Q: What does DFT-PBEsol give for a (101) film of Ga2ZrSc2 (about 12 Å thick (on the ordered crystal's own axes), with Sn for the outermost Ga)?
A: The workfunction is 3.5 eV.

Q: What does MACE-MPA-0 (machine-learned potential) give for a neutral Mg vacancy (V(Mg)) (8-fold site) in tetragonal ZnRh5Mg4 [P4/mmm, #123] (40-atom cell, from the pure elements)?
A: The formation enthalpy is 3.2 eV.

Task: estimate the rev-vdW-DF2 result for Cd incorporated on the Al sublattice (Cd(Al)) in tetragonal Al2Co [P4/mmm, #123] (1 in 16).
Answer: D(E) averaged from about 0.4 eV below to about 0.4 eV above EF 0.451 states/eV per atom

Q: What does DFT (LDA) give for Bi substituting for Si in SiCl2 [Pnma] (1 in 8) (remark: doubtful)?
A: The total spin moment per cell is 0.006 Bohr magnetons and the largest atomic spin magnetic moment is 0.001 Bohr magnetons.

Task: estimate the vdW-DF3-opt1 result for trigonal HgNaRbF6 [P312, #149] (remark: doubtful: the cell's symmetry or starting geometry may have kept it from a lower structure).
Answer: D(E) averaged from about 0.2 eV below to about 0.2 eV above EF 1.217 states/eV per atom

Q: What does rev-vdW-DF2 give for Ti substituting for Hf (15-fold site) in Hf5AlSn2 [C2/c] (1 in 20) (remark: doubtful: it includes the strain energy of another functional's geometry)?
A: The substitution energy E_sub is 0.3 eV.

Q: What does DFT-r2SCAN give for a neutral In vacancy (V(In)) in cubic InMn4Nb [F-43m, #216] (24-atom cell) (remark: doubtful)?
A: The total spin moment per cell is 52.25 Bohr magnetons.

Q: What does DFT-r2SCAN give for VNiGa [P63/mmc]?
A: The D(E) averaged from about 0.2 eV below to about 0.2 eV above EF is 0.947 states/eV per atom.